Calculated properties

We ran r2SCAN on Co3FeMnNi3 [Cccm] and found that its density of states within about 0.4 eV of the Fermi energy is 0.658 states/eV per atom, its spin polarization around the Fermi energy is -55.41 % and its largest local spin magnetic moment μ_spin is 3.529 Bohr magnetons.